DFT-HSE06 gives NaTi₇V₇O₂₄(SO₄) (space group P1, triclinic) a largest atomic moment of 1.58 μB, a magnetisation of 0.22 T and a lead of parallel spins over the best other order of -3 meV per magnetic atom.

r²SCAN+rVV10 gives Al₈Cr₇Se₂₀ (space group C2/m, monoclinic) an exfoliation energy of 15.5 meV/Å².

DFT-r2SCAN gives CaBiO(CO₃)F (space group Pca2₁, orthorhombic) a density of 5.79 g/cm³, an energy above competing phases of -11 meV/atom and a cohesive energy of 5.29 eV/atom. In the lab, CaBiO(CO3)F (kettnerite) shows a density of 5.8 g/cm³.

DFT-r2SCAN predicts that Ru₂GaGe (space group Fm3̄m, cubic) has a density of 10.60 g/cm³, an energy above competing phases of 1 meV/atom, a cohesive energy of 5.12 eV/atom and a states at Fermi level of 0.48 per eV per atom.